* a free-standing (001) film of 8 cation layers cut from polar orthorhombic (Pca21) HfO2, polar axis c, bare, faces named by its polarization as cut: r2SCAN+rVV10 (remark: not checked against measurements; the film left that phase as it relaxed, and what it became depends on the search) cation layer 7 effective coordination number (layers numbered from the +P face) 6.4, cation layer 8 effective coordination number (layers numbered from the +P face) 4.9
* unsupported 8-cation-layer Hf0.5Zr0.5O2 (001) slab cleaved from the monoclinic P21/c phase, Hf planes alternating with Zr planes, no capping or adsorbates: r2SCAN+rVV10 (remark: not checked against measurements) effective coordination number CN_eff for cation plane 7, starting from the termination with the higher vacuum level 6.3, effective coordination number CN_eff for cation plane 8, starting from the termination with the higher vacuum level 4.9
* Pca2_1 ZrO2 (001) slab in vacuum (8 cation layers), polar along c, 1×2 lateral cell, O²⁻ excess on the positive face and equal deficit on the negative face, each 1 per 53 Å²: r2SCAN+rVV10 (remark: not checked against measurements) cation layer 7 effective coordination number (layers numbered from the +P face) 6.4, cation layer 8 effective coordination number (layers numbered from the +P face) 5.1